Simulation summary

| Compound | System | Method | Remark | Result |
|---|---|---|---|---|
| 2L CaI2 (parallel, AbC AbC) | sites labeled bottom to top, uppercase for anions and lowercase for cations | optB86b-vdW | not checked against measurements | valence band edge referenced to the upper vacuum level -6.739 eV; CB edge position vs. top vacuum level -3.034 eV |
| BP on WSSe (Se-W-S from the bottom) in AbA Ca stacking | site order bottom to top, uppercase = anion, coherently strained layers | rev-vdW-DF2 with spin-orbit coupling | not checked against measurements | energy of the valence band top at K measured from the vacuum level above -5.329 eV; contribution of layer 1 from the bottom to the valence band maximum 20 %; contribution of layer 2 from the bottom to the valence band maximum 80 %; E_CBM(K) − E_vac (top side) -4.378 eV; layer-projected weight of the conduction band minimum (CBM) on layer 1 from the bottom 6 %; layer-projected weight of the conduction band minimum (CBM) on layer 2 from the bottom 94 % |
| monolayer SnSe2 on a polar monolayer of α-In2Se3-type In2Te3 | 2×2 on √3×√3 cells, rotated by 30°, the polar layer strained to fit, the polar layer's dipole towards SnSe2, which lies on its fourfold side | optB86b-vdW | not checked against measurements; rough, as the gap is nearly or fully closed | valence band edge referenced to the upper vacuum level -5.381 eV; CB edge position vs. top vacuum level -5.465 eV |
| antiparallel bilayer of H-WTe2 on GaS in AbbA BaB stacking | site order bottom to top, uppercase = anion, coherently strained layers | rev-vdW-DF2 | not checked against measurements | valence band edge referenced to the upper vacuum level -4.965 eV; CB edge position vs. top vacuum level -3.940 eV |
| HfSSe stacked AbC AcB on a ZrS2 layer, its S side down and Se side up (S-Hf-Se) | site order bottom to top, uppercase = anion, coherently strained layers | DFT (LDA) | not checked against measurements | valence band edge referenced to the upper vacuum level -5.811 eV; CB edge position vs. top vacuum level -5.512 eV |
| bilayer of GaSe-type GaInS2 (S-Ga-In-S from the bottom) in AbbA BaaB stacking | sites labeled bottom to top, uppercase for anions and lowercase for cations | rev-vdW-DF2 with spin-orbit coupling | not checked against measurements | valence band edge Ev relative to the upper vacuum level (at fractional position 0.21 along the line from Γ to K) -6.553 eV; contribution of layer 1 from the bottom to the valence band maximum 28 %; contribution of layer 2 from the bottom to the valence band maximum 72 %; energy of the conduction band bottom at the zone centre with the top-side vacuum level set to zero -5.216 eV; layer-projected weight of the conduction band minimum (CBM) on layer 1 from the bottom 76 %; layer-projected weight of the conduction band minimum (CBM) on layer 2 from the bottom 24 % |
| bilayer of CdI2-type ZnBr2 on PtSe2 in parallel AbC BcA stacking (sites lettered from the bottom) | site order bottom to top, uppercase = anion, coherently strained layers | DFT (LDA) | not checked against measurements | valence band edge referenced to the upper vacuum level -5.702 eV; CB edge position vs. top vacuum level -4.304 eV |
| a bilayer of ZrSSe (Se-Zr-S from the bottom) on PtSe2 in AbC BaC stacking | sites lettered from the bottom, anions in capitals, strained to a common lattice | HSE06 on r²SCAN+rVV10 geometries | not checked against measurements | valence band edge Ev relative to the upper vacuum level (at fractional position 0.21 along the line from Γ to K) -6.068 eV; contribution of layer 1 from the bottom to the valence band maximum 80 %; contribution of layer 2 from the bottom to the valence band maximum 20 %; energy of the conduction band bottom at M with the top-side vacuum level set to zero -5.012 eV; layer-projected weight of the conduction band minimum (CBM) on layer 1 from the bottom 1 %; layer-projected weight of the conduction band minimum (CBM) on layer 2 from the bottom 99 % |
| a bilayer of GaSe-type Ga2SSe (S-Ga-Ga-Se from the bottom) in AbbA BccB stacking | sites lettered from the bottom, anions in capitals | r²SCAN+rVV10 | not checked against measurements | valence band edge Ev relative to the upper vacuum level (at fractional position 0.17 along the line from Γ to K) -5.740 eV; contribution of layer 1 from the bottom to the valence band maximum 64 %; contribution of layer 2 from the bottom to the valence band maximum 36 %; energy of the conduction band bottom at M with the top-side vacuum level set to zero -3.619 eV; layer-projected weight of the conduction band minimum (CBM) on layer 1 from the bottom 18 %; layer-projected weight of the conduction band minimum (CBM) on layer 2 from the bottom 82 % |
| an NbOI2-type monolayer of TaOFCl (F above, Cl below) | relaxed from a polar start | PBEsol with spin-orbit coupling | not checked against measurements; it has no polar well | valence band maximum relative to the vacuum above (at 0.92 of the way from X to S) -5.999 eV; energy of the conduction band bottom at 0.92 of the Γ-to-Y line with the top-side vacuum level set to zero -5.575 eV |
| 2D TiOF2 (monolayer, NbOI2 prototype) | relaxed from a polar start | DFT-PBEsol | not checked against measurements; the polar form is unstable; another form is lower than the polar one | valence band edge referenced to the upper vacuum level -8.051 eV; CB edge position vs. top vacuum level -5.111 eV |
| 2L CdI2 with parallel AbC BcA stacking | sites labeled bottom to top, uppercase for anions and lowercase for cations | r²SCAN+rVV10 | not checked against measurements | VBM with respect to the top-side vacuum level (at 0.18 of the way from Γ to M) -6.590 eV; contribution of layer 1 from the bottom to the valence band maximum 50 %; contribution of layer 2 from the bottom to the valence band maximum 50 %; energy of the conduction band bottom at M with the top-side vacuum level set to zero -3.922 eV; layer-projected weight of the conduction band minimum (CBM) on layer 1 from the bottom 50 %; layer-projected weight of the conduction band minimum (CBM) on layer 2 from the bottom 50 % |